Computed values

1. SrLaFeTcO6 (P4/mmm, tetragonal): r2SCAN+U modulus of elasticity in shear 90 GPa, tensile modulus 233 GPa
2. Cs6GaBi3 (P21/m, monoclinic): r2SCAN+rVV10 modulus of elasticity in shear 8 GPa, tensile modulus 20 GPa
3. Bi4As2Se3 (P-3m1, trigonal): r2SCAN+D4 modulus of elasticity in shear 26 GPa, tensile modulus 64 GPa
4. Sr2CuO3 (Immm): DFT (r2SCAN) modulus of elasticity in shear 61 GPa, tensile modulus 153 GPa
5. Zr(HPO4)F2 (P-1, triclinic): r2SCAN+rVV10 modulus of elasticity in shear 17 GPa, tensile modulus 43 GPa
6. Ti6Cr6Ge3SiSb2 (P-6, hexagonal): DFT (r2SCAN) modulus of elasticity in shear 80 GPa, tensile modulus 195 GPa
7. Nb2Fe3Zn (P63/mmc, hexagonal): r2SCAN+rVV10 modulus of elasticity in shear 79 GPa, tensile modulus 206 GPa
8. tetragonal Mn2B: DFT (r2SCAN) modulus of elasticity in shear 175 GPa, tensile modulus 413 GPa
9. Co2TaGe (P63/mmc): DFT (r2SCAN) modulus of elasticity in shear 111 GPa, tensile modulus 283 GPa
10. CoMnO3(OH) (Pmn21, orthorhombic): DFT (r2SCAN) modulus of elasticity in shear 145 GPa, tensile modulus 353 GPa
11. NaFeGa4O8 (P2/m, monoclinic): r2SCAN+U modulus of elasticity in shear 73 GPa, tensile modulus 193 GPa
12. FeNi4Al6 (Immm, orthorhombic): DFT (r2SCAN) modulus of elasticity in shear 93 GPa, tensile modulus 231 GPa
13. K4Ag18Te11 (Fm-3m, cubic): r2SCAN+rVV10 modulus of elasticity in shear 17 GPa, tensile modulus 44 GPa
14. ThMn2Ni3 (Cmmm, orthorhombic): DFT (r2SCAN) modulus of elasticity in shear 60 GPa, tensile modulus 156 GPa
15. PbSn6GeS8 (R3, rhombohedral): r2SCAN+rVV10 modulus of elasticity in shear 8 GPa, tensile modulus 21 GPa
16. Li3BP2O8 (P-1, triclinic): DFT (r2SCAN) modulus of elasticity in shear 37 GPa, tensile modulus 94 GPa
17. Co4PdZn5 (P21): DFT-PBEsol modulus of elasticity in shear 63 GPa, tensile modulus 168 GPa
18. Hf7ZrC8 (Fm-3m, cubic): DFT (r2SCAN) modulus of elasticity in shear 191 GPa, tensile modulus 455 GPa
19. Ru2MnAl (Fm-3m, cubic): DFT (r2SCAN) modulus of elasticity in shear 141 GPa, tensile modulus 349 GPa
20. Y8TiB12CO2 (P-3m1, trigonal): DFT (r2SCAN) modulus of elasticity in shear 148 GPa, tensile modulus 344 GPa
21. CoNbTe2 (P21/c, monoclinic): r2SCAN+rVV10 modulus of elasticity in shear 18 GPa, tensile modulus 48 GPa
22. ScTiOsO6 (P1, triclinic): r2SCAN+U modulus of elasticity in shear 75 GPa, tensile modulus 189 GPa
23. orthorhombic BiCrO3: r2SCAN+U modulus of elasticity in shear 88 GPa, tensile modulus 228 GPa
24. ZrNiP2 (P4/nmm, tetragonal): DFT (r2SCAN) modulus of elasticity in shear 81 GPa, tensile modulus 209 GPa
25. ZnGeSb2 (R3m): r2SCAN+D4 modulus of elasticity in shear 22 GPa, tensile modulus 59 GPa
26. Zr2TaW2C3 (I4/mmm, tetragonal): DFT (r2SCAN) modulus of elasticity in shear 162.6 GPa, tensile modulus 405 GPa
27. Ba2Mn2O5 (Ama2): DFT (r2SCAN) modulus of elasticity in shear 60 GPa, tensile modulus 150 GPa
28. ZrO2 (Cmcm, orthorhombic): DFT (r2SCAN) modulus of elasticity in shear 21 GPa, tensile modulus 58 GPa; vs measured: ZrO2 (monoclinic, P21/c): shear modulus = 96.5 GPa; ZrO2 (phase not stated): Young's modulus = 210 GPa (ceramic)
29. Mn2GeC (P63/mmc, hexagonal): DFT (r2SCAN) modulus of elasticity in shear 96 GPa, tensile modulus 242 GPa
30. In2GeTe (I-42d): r2SCAN+rVV10 modulus of elasticity in shear 21 GPa, tensile modulus 54 GPa
31. Cr2N (Pnnm): DFT (r2SCAN) modulus of elasticity in shear 127 GPa, tensile modulus 290 GPa; vs measured: Cr2N (hexagonal, P-31m): Young's modulus = 313.8 GPa
32. HgIn2GeAs4 (Pmn21, orthorhombic): DFT (r2SCAN) modulus of elasticity in shear 29 GPa, tensile modulus 75 GPa